DFT results

Formula & Space group & Theory & Result \\
\hline
rhombohedral Pd₄Pt₂Ag & R-3m, #166 & r2SCAN meta-GGA & shear modulus 56.7 GPa; Young's modulus 155 GPa; Poisson ratio 0.36; density 14.3 g/cm³; hydrostatic bulk modulus 191 GPa; universal anisotropy index 1.1 \\
monoclinic Ce₆O₅N & C2/m, #12 & r2SCAN meta-GGA & magnetic moment 0.00 μB/atom \\
Sc6Sb3As2Se & C2/m & r2SCAN meta-GGA & field gradient Vzz (As) -0.56 ×10²¹ V/m²; field gradient's asymmetry (As) 0.06; quadrupole coupling size (As) 4.18 MHz; highest NQR line (As) 2.09 MHz; field gradient Vzz (Se) -2.02 ×10²¹ V/m²; field gradient's asymmetry (Se) 0.28 \\
Rb2CaThSe4 & P2/m & r2SCAN+rVV10 & elastic constant (C46) 8.3 GPa \\
La2Y2In & R-3m & r2SCAN meta-GGA & width of hyperbolic range 0.00 eV; mean interband ε2 from 800 to 2500 nm 35 \\
BBr3 & P63/m & r2SCAN+rVV10 shifted to the HSE06 gap & onset of direct absorption at 1 per μm 5.18 eV; computed onset above band gap 0.37 eV; onset of direct absorption at 10 per μm 5.24 eV; direct absorption at 589 nm 0.00 per μm; efficiency of an ideal solar cell 0.5 μm thick by direct absorption 0.0 % \\
rhombohedral RbTl(SO₄)₂ & R32, #155 & r2SCAN meta-GGA & energy above hull 13 meV/atom; cohesive energy 4.12 eV/atom; density 4.46 g/cm³; formation energy with spin-orbit coupling -1.489 eV/atom \\
monoclinic ScCo₃P₂ & C2/m, #12 & r2SCAN meta-GGA & states at the Fermi level 0.34 per eV per atom \\
monoclinic SrSb₂ & P2₁/m, #11 & r2SCAN+rVV10 & permittivity at 633 nm (ε1) 9.8; permittivity at 633 nm (ε2) 17 \\
orthorhombic Sc₃AuC & Imma, #74 & r2SCAN meta-GGA & interband ε2 (3 eV) 11; interband ε2 (5 eV) 10 \\
tetragonal MgAg₆Ge & P4/mmm, #123 & r2SCAN meta-GGA & shear modulus 19.8 GPa; Young's modulus 55.4 GPa; Poisson ratio 0.40; density 8.87 g/cm³; hydrostatic bulk modulus 91.1 GPa; universal anisotropy index 7.2 \\
Ca3As2 & P-3m1 & r2SCAN+rVV10 & mean Bader charge (Ca) 1.40 e; mean Bader charge (As) -2.10 e \\